Simulation summary

compound; space group; theory; remark; result; observed
MgZn7O8; P3m1; Boltzmann equation in r2SCAN; -; "lattice thermal conductivity anisotropy ratio κ_max/κ_min at 300 K (BTE, r2SCAN) 1.18; minimum principal component of κph(300 K) from the BTE at the r²SCAN level 27.21 W m⁻¹ K⁻¹; mean relative phonon linewidth at 300 K (BTE, r2SCAN) 0.90 %; κl,avg at T = 300 K (r²SCAN) 28.8 W m⁻¹ K⁻¹"; -
Al8SbAs7; F-43m; Boltzmann equation in r2SCAN; -; "lattice thermal conductivity anisotropy ratio κ_max/κ_min at 300 K (BTE, r2SCAN) 1.00; minimum principal component of κph(300 K) from the BTE at the r²SCAN level 56.69 W m⁻¹ K⁻¹; mean relative phonon linewidth at 300 K (BTE, r2SCAN) 0.29 %; r2SCAN BTE lattice thermal conductivity at 300 K, averaged over x, y and z 56.69 W m⁻¹ K⁻¹"; -
HgWN2; P63/mmc; Boltzmann equation in r2SCAN; "without scattering by electrons; metallic, and in good metals electrons carry most of the heat; the lattice part leaves out scattering by electrons, so may be too high"; "lattice thermal conductivity anisotropy ratio κ_max/κ_min at 300 K (BTE, r2SCAN) 2.14; minimum principal component of κph(300 K) from the BTE at the r²SCAN level 35.42 W m⁻¹ K⁻¹; r2SCAN BTE lattice thermal conductivity at 300 K, averaged over x, y and z 62.25 W m⁻¹ K⁻¹; direction-averaged κL (r2SCAN, 300 K, 50 nm grains) 20.0 W m⁻¹ K⁻¹"; -
CsCu3S3; Pm-3n; Boltzmann equation in r2SCAN; "without scattering by electrons; metallic, and in good metals electrons carry most of the heat; the lattice part leaves out scattering by electrons, so may be too high"; "lattice thermal conductivity anisotropy ratio κ_max/κ_min at 300 K (BTE, r2SCAN) 1.00; r2SCAN phonon thermal conductivity κph in the direction of poorest heat conduction at 300 K 3.55 W m⁻¹ K⁻¹; r2SCAN BTE lattice thermal conductivity at 300 K, averaged over x, y and z 3.55 W m⁻¹ K⁻¹"; -
Al6IrO12; R-3; Boltzmann equation in r2SCAN; without scattering by spins; "lattice thermal conductivity anisotropy ratio κ_max/κ_min at 300 K (BTE, r2SCAN) 1.11; minimum principal component of κph(300 K) from the BTE at the r²SCAN level 8.90 W m⁻¹ K⁻¹; κl,avg at T = 300 K (r²SCAN) 9.23 W m⁻¹ K⁻¹"; -
Al6C3N2; R-3m; Boltzmann equation in r2SCAN; without scattering by electrons; "lattice thermal conductivity anisotropy ratio κ_max/κ_min at 300 K (BTE, r2SCAN) 1.64; minimum principal component of κph(300 K) from the BTE at the r²SCAN level 27.34 W m⁻¹ K⁻¹; κl,avg at T = 300 K (r²SCAN) 39.1 W m⁻¹ K⁻¹"; -
cubic europium(II) fluoride; -; Boltzmann equation in r2SCAN; without scattering by electrons or spins; "lattice thermal conductivity anisotropy ratio κ_max/κ_min at 300 K (BTE, r2SCAN) 1.00; minimum principal component of κph(300 K) from the BTE at the r²SCAN level 6.11 W m⁻¹ K⁻¹; κl,avg at T = 300 K (r²SCAN) 6.11 W m⁻¹ K⁻¹"; -
Ba4Se3Br; I4/mmm; Boltzmann equation in r2SCAN+rVV10; "without scattering by electrons; metallic, and in good metals electrons carry most of the heat; the lattice part leaves out scattering by electrons, so may be too high"; "lattice thermal conductivity anisotropy ratio κ_max/κ_min at 300 K (BTE, r2SCAN) 1.20; minimum principal component of κph(300 K) from the BTE at the r²SCAN level 7.96 W m⁻¹ K⁻¹; r2SCAN BTE lattice thermal conductivity at 300 K, averaged over x, y and z 9.02 W m⁻¹ K⁻¹; average lattice thermal conductivity at 300 K for a grain size of 20 nm (r2SCAN+rVV10) 2.89 W m⁻¹ K⁻¹"; -
spinel zinc manganite; -; Boltzmann equation in r2SCAN; without scattering by spins; "lattice thermal conductivity anisotropy ratio κ_max/κ_min at 300 K (BTE, r2SCAN) 1.64; minimum principal component of κph(300 K) from the BTE at the r²SCAN level 12.27 W m⁻¹ K⁻¹; κl,avg at T = 300 K (r²SCAN) 17.48 W m⁻¹ K⁻¹"; -
Mn5O8; C2/m; Boltzmann equation in r2SCAN+rVV10; without scattering by spins; "lattice thermal conductivity anisotropy ratio κ_max/κ_min at 300 K (BTE, r2SCAN) 1.69; minimum principal component of κph(300 K) from the BTE at the r²SCAN level 9.14 W m⁻¹ K⁻¹; r2SCAN BTE lattice thermal conductivity at 300 K, averaged over x, y and z 13.08 W m⁻¹ K⁻¹; average lattice thermal conductivity at 300 K for a grain size of 20 nm (r2SCAN+rVV10) 4.72 W m⁻¹ K⁻¹"; -
Gd2SeI2; R-3m; Boltzmann equation in r2SCAN+rVV10; "without scattering by electrons or spins; metallic, and in good metals electrons carry most of the heat; the lattice part leaves out scattering by electrons, so may be too high"; "lattice thermal conductivity anisotropy ratio κ_max/κ_min at 300 K (BTE, r2SCAN) 4.85; minimum principal component of κph(300 K) from the BTE at the r²SCAN level 1.03 W m⁻¹ K⁻¹; mean phonon thermal conductivity κph at 300 K calculated using r2SCAN with van der Waals corrections 3.69 W m⁻¹ K⁻¹"; -
MgIn10O16; R3m; Boltzmann equation in r2SCAN; -; "lattice thermal conductivity anisotropy ratio κ_max/κ_min at 300 K (BTE, r2SCAN) 1.38; minimum principal component of κph(300 K) from the BTE at the r²SCAN level 5.75 W m⁻¹ K⁻¹; mean relative phonon linewidth at 300 K (r2SCAN) 1.6 %; r2SCAN BTE lattice thermal conductivity at 300 K, averaged over x, y and z 7.20 W m⁻¹ K⁻¹"; -
1T-PtSe2; P-3m1; Boltzmann equation in r2SCAN+rVV10; without scattering by electrons; "lattice thermal conductivity anisotropy ratio κ_max/κ_min at 300 K (BTE, r2SCAN) 17.92; minimum principal component of κph(300 K) from the BTE at the r²SCAN level 3.02 W m⁻¹ K⁻¹; mean phonon thermal conductivity κph at 300 K calculated using r2SCAN with van der Waals corrections 37.06 W m⁻¹ K⁻¹"; thermal conductivity = 39.3 W/(m K) (in the basal plane, 119 nm thick flake, from Eg mode, optothermal Raman)
Mg3Se2S; Cc; Boltzmann equation in r2SCAN+rVV10; -; "lattice thermal conductivity anisotropy ratio κ_max/κ_min at 300 K (BTE, r2SCAN) 1.21; vdW-corrected r2SCAN phonon thermal conductivity κph in the direction of poorest heat conduction at 300 K 11 W m⁻¹ K⁻¹; mean relative phonon linewidth at 300 K (BTE, r2SCAN) 0.78 %; r2SCAN BTE lattice thermal conductivity at 300 K, averaged over x, y and z 12.24 W m⁻¹ K⁻¹"; -
La2GeH2; I4/mmm; Boltzmann equation in r2SCAN; "without scattering by electrons; metallic, and in good metals electrons carry most of the heat; the lattice part leaves out scattering by electrons, so may be too high"; "lattice thermal conductivity anisotropy ratio κ_max/κ_min at 300 K (BTE, r2SCAN) 1.38; minimum principal component of κph(300 K) from the BTE at the r²SCAN level 2.69 W m⁻¹ K⁻¹; κl,avg at T = 300 K (r²SCAN) 3.38 W m⁻¹ K⁻¹"; -
Mg2ZnS3; Cc; Boltzmann equation in r2SCAN+rVV10; -; "lattice thermal conductivity anisotropy ratio κ_max/κ_min at 300 K (BTE, r2SCAN) 1.23; vdW-corrected r2SCAN phonon thermal conductivity κph in the direction of poorest heat conduction at 300 K 11.3 W m⁻¹ K⁻¹; mean relative phonon linewidth at 300 K (BTE, r2SCAN) 0.91 %; r2SCAN BTE lattice thermal conductivity at 300 K, averaged over x, y and z 12.70 W m⁻¹ K⁻¹"; -
ZrVF6; Fm-3m; Boltzmann equation in r2SCAN; without scattering by spins; "lattice thermal conductivity anisotropy ratio κ_max/κ_min at 300 K (BTE, r2SCAN) 1.00; minimum principal component of κph(300 K) from the BTE at the r²SCAN level 3.76 W m⁻¹ K⁻¹; κl,avg at T = 300 K (r²SCAN) 3.76 W m⁻¹ K⁻¹"; -
Li4Ti5O12; C2/c; Boltzmann equation in r2SCAN; -; "lattice thermal conductivity anisotropy ratio κ_max/κ_min at 300 K (BTE, r2SCAN) 1.55; r2SCAN phonon thermal conductivity κph in the direction of poorest heat conduction at 300 K 1.64 W m⁻¹ K⁻¹; mean relative phonon linewidth at 300 K (BTE, r2SCAN) 7.82 %; r2SCAN BTE lattice thermal conductivity at 300 K, averaged over x, y and z 2.09 W m⁻¹ K⁻¹"; -
CaGd2Te4; P2/m; Boltzmann equation in r2SCAN+rVV10; without scattering by spins; "lattice thermal conductivity anisotropy ratio κ_max/κ_min at 300 K (BTE, r2SCAN) 2.07; minimum principal component of κph(300 K) from the BTE at the r²SCAN level 1.95 W m⁻¹ K⁻¹; mean phonon thermal conductivity κph at 300 K calculated using r2SCAN with van der Waals corrections 3.09 W m⁻¹ K⁻¹"; -
MnTi3Se6; R-3; Boltzmann equation in r2SCAN; without scattering by electrons or spins; "lattice thermal conductivity anisotropy ratio κ_max/κ_min at 300 K (BTE, r2SCAN) 2.03; minimum principal component of κph(300 K) from the BTE at the r²SCAN level 1.53 W m⁻¹ K⁻¹; κl,avg at T = 300 K (r²SCAN) 2.59 W m⁻¹ K⁻¹"; -
CdIn2GeAs4; I-42m; Boltzmann equation in r2SCAN+rVV10; -; "lattice thermal conductivity anisotropy ratio κ_max/κ_min at 300 K (BTE, r2SCAN) 1.08; minimum principal component of κph(300 K) from the BTE at the r²SCAN level 9.30 W m⁻¹ K⁻¹; mean relative phonon linewidth at 300 K (dispersion-corrected r2SCAN) 1.1 %; r2SCAN BTE lattice thermal conductivity at 300 K, averaged over x, y and z 9.78 W m⁻¹ K⁻¹"; -
M-gadolinium tantalate; -; Boltzmann equation in r2SCAN; without scattering by spins; "lattice thermal conductivity anisotropy ratio κ_max/κ_min at 300 K (BTE, r2SCAN) 1.46; minimum principal component of κph(300 K) from the BTE at the r²SCAN level 4.36 W m⁻¹ K⁻¹; r2SCAN BTE lattice thermal conductivity at 300 K, averaged over x, y and z 5.49 W m⁻¹ K⁻¹; direction-averaged κL (r2SCAN, 300 K, 20 nm grains) 2.81 W m⁻¹ K⁻¹"; -
CuMnGaSe3; Cm; Boltzmann equation in r2SCAN; without scattering by spins; "lattice thermal conductivity anisotropy ratio κ_max/κ_min at 300 K (BTE, r2SCAN) 1.26; minimum principal component of κph(300 K) from the BTE at the r²SCAN level 4.98 W m⁻¹ K⁻¹; κl,avg at T = 300 K (r²SCAN) 5.56 W m⁻¹ K⁻¹"; -
Hf4PdC3; R-3m; Boltzmann equation in r2SCAN; "without scattering by electrons; metallic, and in good metals electrons carry most of the heat; the lattice part leaves out scattering by electrons, so may be too high"; "lattice thermal conductivity anisotropy ratio κ_max/κ_min at 300 K (BTE, r2SCAN) 2.56; minimum principal component of κph(300 K) from the BTE at the r²SCAN level 2.56 W m⁻¹ K⁻¹; r2SCAN BTE lattice thermal conductivity at 300 K, averaged over x, y and z 5.22 W m⁻¹ K⁻¹"; -
CuHg2GaSe4; I-42m; Boltzmann equation in r2SCAN+rVV10; without scattering by electrons; "lattice thermal conductivity anisotropy ratio κ_max/κ_min at 300 K (BTE, r2SCAN) 1.89; minimum principal component of κph(300 K) from the BTE at the r²SCAN level 0.61 W m⁻¹ K⁻¹; mean phonon thermal conductivity κph at 300 K calculated using r2SCAN with van der Waals corrections 0.97 W m⁻¹ K⁻¹"; -
Cu2ZnSiSe3S; Cm; Boltzmann equation in r2SCAN; -; "lattice thermal conductivity anisotropy ratio κ_max/κ_min at 300 K (BTE, r2SCAN) 1.04; minimum principal component of κph(300 K) from the BTE at the r²SCAN level 5.22 W m⁻¹ K⁻¹; mean relative phonon linewidth at 300 K (r2SCAN) 2.4 %; r2SCAN BTE lattice thermal conductivity at 300 K, averaged over x, y and z 5.29 W m⁻¹ K⁻¹"; -
LaSiH; Cmcm; Boltzmann equation in r2SCAN; "without scattering by electrons; metallic, and in good metals electrons carry most of the heat; the lattice part leaves out scattering by electrons, so may be too high"; "lattice thermal conductivity anisotropy ratio κ_max/κ_min at 300 K (BTE, r2SCAN) 1.86; minimum principal component of κph(300 K) from the BTE at the r²SCAN level 10.95 W m⁻¹ K⁻¹; κl,avg at T = 300 K (r²SCAN) 15.67 W m⁻¹ K⁻¹"; -
Pd6Ag3Te; P21/m; Boltzmann equation in r2SCAN; "without scattering by electrons; metallic, and in good metals electrons carry most of the heat; the lattice part leaves out scattering by electrons, so may be too high"; "lattice thermal conductivity anisotropy ratio κ_max/κ_min at 300 K (BTE, r2SCAN) 1.40; minimum principal component of κph(300 K) from the BTE at the r²SCAN level 1.15 W m⁻¹ K⁻¹; κl,avg at T = 300 K (r²SCAN) 1.41 W m⁻¹ K⁻¹"; -
orthorhombic Ru2Sn3; -; Boltzmann equation in r2SCAN; without scattering by electrons; "lattice thermal conductivity anisotropy ratio κ_max/κ_min at 300 K (BTE, r2SCAN) 1.56; minimum principal component of κph(300 K) from the BTE at the r²SCAN level 1.37 W m⁻¹ K⁻¹; κl,avg at T = 300 K (r²SCAN) 1.73 W m⁻¹ K⁻¹"; -
manganochromite (manganese chromite); -; Boltzmann equation in r2SCAN; without scattering by spins; "lattice thermal conductivity anisotropy ratio κ_max/κ_min at 300 K (BTE, r2SCAN) 1.00; minimum principal component of κph(300 K) from the BTE at the r²SCAN level 30.97 W m⁻¹ K⁻¹; κl,avg at T = 300 K (r²SCAN) 30.97 W m⁻¹ K⁻¹"; -
CuGa2AsSe2; I-4m2; Boltzmann equation in r2SCAN+rVV10; -; "lattice thermal conductivity anisotropy ratio κ_max/κ_min at 300 K (BTE, r2SCAN) 1.45; minimum principal component of κph(300 K) from the BTE at the r²SCAN level 8.12 W m⁻¹ K⁻¹; mean relative phonon linewidth at 300 K (dispersion-corrected r2SCAN) 1.5 %; r2SCAN BTE lattice thermal conductivity at 300 K, averaged over x, y and z 10.55 W m⁻¹ K⁻¹"; -